When GaAlP2 in I-42d is calculated with rSCAN, the formation energy is -0.64 eV/atom.